DFT results

| Crystal | Case | Theory | Remark | Initial-state O 1s binding energy relative to the average for oxygen in the defect-free film [eV] | Initial-state chemical shift of the O 1s XPS binding energy from the same atom's defect-free value [eV] |
|---|---|---|---|---|---|
| amorphous InGaZnO₄ | O atom (bonded to 1 In, 1 Ga and 1 Zn; to 2 In, 1 Ga and 1 Zn without the defect; 1.97 Å from the defect) at an O vacancy (charge +2; the missing O was bonded to 1 In, 1 Ga and 2 Zn; nearest metals Zn at 1.9 Å, Ga at 2.4 Å, Zn at 2.5 Å, In at 2.6 Å and Ga at 3.4 Å) | r2SCAN meta-GGA | not checked against measurements; a learned potential made the glass; includes a lasting rearrangement of the glass; without the cell's charged background, about 0.2 eV higher per unit of positive charge; with the core hole its sign may differ | 0.30 | -0.47 |